Calculated properties

When Li replacing Sc (LiSc) in bixbyite scandium oxide (on the 8a site with 6 O neighbours at a mean 2.12 Å, with the pure elements as reservoirs) is calculated with r2SCAN with HSE06 band edges (remark: not checked against measurements), the formation energy with Fermi level in mid gap is 5.68 eV and the most stable charge with Fermi level in mid gap is -2 e. When Ru replacing Bi (RuBi) in BiSbTe3 (space group P2/m) (an ordered alloy, with the pure elements as reservoirs) is calculated with HSE06 (remark: an unsure finite-size correction; a hybrid suits this metal reservoir poorly; not checked against measurements), the formation energy with Fermi level in mid gap is 0.35 eV, the most stable charge with Fermi level in mid gap is -1 e, the formation energy with Fermi level at valence band top (charge 0) is 0.63 eV and the formation energy with Fermi level at valence band top (charge -1) is 0.66 eV. We ran r2SCAN+rVV10 with HSE06 band edges on F replacing Se (FSe) in orthorhombic antimony selenide (space group Pnma) (on the 4c site with 3 Sb neighbours at a mean 2.87 Å, with the pure elements as reservoirs) (remark: not checked against measurements) and found that its formation energy with Fermi level in mid gap is -2.34 eV and its most stable charge with Fermi level in mid gap is 1 e. We ran HSE06 on Na replacing Ge (NaGe) in Ge4Se3S (space group P-1) (an ordered alloy, on the 2i site with 1 S + 2 Se neighbours at a mean 2.53 Å, with the pure elements as reservoirs) (remark: not checked against measurements) and found that its formation energy with Fermi level in mid gap is -1.67 eV, its most stable charge with Fermi level in mid gap is -1 e and its formation energy with Fermi level at valence band top (charge -1) is -0.94 eV. We ran HSE06 on Ge replacing Li (GeLi) in LiNbO3-type lithium tantalate (with the pure elements as reservoirs) (remark: not checked against measurements) and found that its formation energy with Fermi level in mid gap is 0.85 eV. We ran rev-vdW-DF2 with HSE06 band edges on Bi replacing Ti (BiTi) in tetragonal lead titanate (with the pure elements as reservoirs) (remark: not converged with the cell's size; not checked against measurements) and found that its formation energy with Fermi level in mid gap is 6.93 eV and its most stable charge with Fermi level in mid gap is -1 e. When an interstitial As atom (As_i) in B1 lead selenide (with the pure elements as reservoirs) is calculated with HSE06 (remark: a lower state may be missing; not checked against measurements), the formation energy with Fermi level in mid gap is 2.66 eV, the most stable charge with Fermi level in mid gap is 1 e, the formation energy with Fermi level at valence band top (charge +3) is 1.90 eV, the formation energy with Fermi level at valence band top (charge +1) is 2.30 eV and the formation energy with Fermi level at valence band top (charge -1) is 3.13 eV. We ran rev-vdW-DF2 with HSE06 band edges on interstitial Co in HfZrO4 (space group P-1) (an ordered alloy, with the pure elements as reservoirs) (remark: a lower state may be missing; not checked against measurements) and found that its formation energy with Fermi level in mid gap is 2.21 eV and its most stable charge with Fermi level in mid gap is 2 e.